Calculated properties

the gas-phase dissociative electron attachment e⁻ + GaClBr → GaBr + Cl⁻
functional: r2SCAN-D4//ωB97X-D3(BJ)
remark: not checked against measurements
thermodynamic threshold energy at 0 K: -1.27 eV

third transition state in the aqueous cleavage of the Si-Si bond of Si(SiH3)(OH)2-SiH3 (a cluster model of silicon) by HF2⁻, 3 further explicit waters, etchant at 1 mol/L, associative path; at this point: H transfer
functional: ωB97M-V/SMD//B3LYP-D4
q_IAO(central Si): 1.55 e
IAO atomic charge on the departing Si atom: -0.06 e

surface reaction AlH(CH₃)₂(ads) + CoCl₂(ads) → AlH(CH₃)₂Cl(ads) + CoCl(ads) on Al/Co-terminated CoAl(110)
functional: harmonic transition-state theory on optB88-vdW//rev-vdW-DF2
remark: the same calculation in rev-vdW-DF2 missed its lab check on barriers; the program warned about an electronic state; close to its periodic image, so may depend on the cell's size; only an estimate, as no saddle converged; further bonds break past the saddle
log10 of the forward rate constant in s⁻¹ at 200 °C, per site at unit coverages: 9.5
log10 of the forward rate constant in s⁻¹ at 300 °C, per site at unit coverages: 9.9
log10 of the forward rate constant in s⁻¹ at 400 °C, per site at unit coverages: 10.2
log10 of the reverse reaction rate per site in s⁻¹ at unit coverages and 300 °C: 9.0

clean Cu(111), reaction HfCp(NMe2)3 → C11H22HfN3* + H* (by C-H scission; HfCp(NMe2)3 = (cyclopentadienyl)tris(dimethylamido)hafnium) at a full inhibitor layer of pyridine (bound by pyridine → C5H4N* + ½ H2; 4.7 per nm²), cell footprint 1.48 nm², gas pressure set to 10 Pa
functional: transition-state theory on r2SCAN+rVV10
remark: not checked against measurements; a product has no bond to the surface, and might desorb; the inhibitors move aside, over an unknown barrier; with estimated vibrations
log10(k_rev/s⁻¹) at 250 °C: 0.1

near-interface N dangling bond with three Ga back bonds for SiO₂ on polar-oriented Al₀.₂₅Ga₀.₇₅N, 1.0 Å into the Al0.25Ga0.75N from interface 2, the N face, (000-1), of Al0.25Ga0.75N against SiO2, total charge 0, reaction: N• + H2 → N-H + H
functional: HISS
remark: one path at one site in one model; not checked against measurements
energy barrier from the initial state to the transition state: 0.54 eV
reverse barrier: 1.12 eV
energy change of the reaction (products minus reactants): -0.58 eV

amorphous multicomponent oxide with In, Ga and Zn cations in a mole ratio of 1:1:2, In atom (bonded to 6 O; 3.49 Å from the defect) at an O vacancy (charge +2; the missing O was bonded to 2 Ga and 1 Zn; nearest metals Ga at 1.7 Å, Zn at 1.9 Å, Ga at 1.9 Å, Zn at 3.3 Å and In at 3.3 Å)
functional: LAK on r2SCAN geometries
remark: such values missed their lab check, which had only other elements; a learned potential made the glass; the structure isn't a minimum in HSE06; includes a lasting rearrangement of the glass
¹¹⁵In NMR quadrupolar coupling parameter C_Q: 132 MHz

gas-phase ion-pair formation e⁻ + SnH2(py) → SnH2⁻ + pyridine⁺ + e⁻, py: pyridine
functional: B2GP-PLYP-D3(BJ)//ωB97X-D3(BJ)
remark: not checked against measurements
thermodynamic threshold energy at 0 K: 9.00 eV

Si–N bond scission by aqueous HF/CH3COOH in the SiN_x model cluster SiF₃-N(SiH₃)₂, 3 more waters included explicitly, 1 mol dm⁻³ etchant with its components already associated, proceeds associatively
functional: LC-ωPBE-D3(BJ)/SMD//B3LYP-D4
remark: this method missed its lab check
free energy of the pre-reaction complex with respect to the isolated reactants at 25 °C: 30.0 kJ mol⁻¹
relative Gibbs energy of TS1 (Si-F bond forming and H transfer, 25 °C, separated reactants taken as zero): 29.7 kJ mol⁻¹
free energy of intermediate 1 (adduct) at 25 °C with respect to the separated reactants: -4.7 kJ mol⁻¹
G_rel of the 2nd TS (H transfer, 25 °C, reference: reactants at infinite separation): 21.6 kJ mol⁻¹
relative free energy at 25 °C of the adduct formed as the second intermediate, with the sum of the isolated reactants set to zero: 3.0 kJ mol⁻¹
Gibbs energy ΔG of transition state 3 (silicon–oxygen bond formation) at 25 °C with respect to the reactants at infinite separation: 13.6 kJ mol⁻¹